Calculated properties

Formula, Space group, Case, Functional, Remark, Surface energy σ [J/m2]
NiSn4 (100) surface, P4/nbm, 6.3 Å thin film, MACE-MPA-0 (machine-learned potential), -, 0.40
AgInBi (110) surface, F-43m, 7.2 Å thin film, DFT-HSE06, doubtful: it includes the strain energy of another functional's geometry, 0.40
CoPtNi3 (110) surface, I4mm, 5.5 Å thin film, MACE-MPA-0 (machine-learned potential), -, 2.18
AgCuAl2Se4 (100) surface, I-42m, 11.2 Å thin film, DFT-HSE06, -, 0.90
Sr2NbN3 (001) surface, C2/c, 12.5 Å thin film, DFT-HSE06, -, 0.89
K2Li2SnTe4 (110) surface, Fmm2, 4.3 Å thin film, DFT (LDA), doubtful: it includes the strain energy of another functional's geometry, 0.34
BaCu, R-3m, "(11-20) surface, 4.4 Å film", DFT-r2SCAN, -, 0.53
Au6CuSn12 (10-11) surface, R-3, 7.7 Å thin film, optB86b-vdW, doubtful: it includes the strain energy of another functional's geometry, 0.68
Pb2SnS3 (100) surface, Pmmn, 12.4 Å thin film, DFT-PBEsol, -, 0.33
WMo9, P4/mmm, "(110) surface, 8.9 Å film", DFT-HSE06, doubtful: it includes the strain energy of another functional's geometry, 3.33
WRh4Pt4 (001) surface, I4/mmm, 5.8 Å thin film, DFT-PBEsol, -, 2.81
Rb2LiCrBr6, P-3m1, "(10-10) surface, 6.3 Å film", DFT-r2SCAN, -, 0.11
LaUAs2 (110) surface, P4/mmm, 11.8 Å thin film, DFT-PBEsol, -, 0.82
Ni3Ag3Sn2 (11-20) surface, R-3m, 8.7 Å thin film, DFT-HSE06, doubtful: it includes the strain energy of another functional's geometry, 1.03
Sc5Co, C2/m, "(100) surface, 15.2 Å film", r2SCAN+rVV10, -, 1.30
CeRh2Sn2, P4/nmm, "(100) surface, 4.4 Å film", r2SCAN+SOC, doubtful: it includes the strain energy of another functional's geometry, 0.96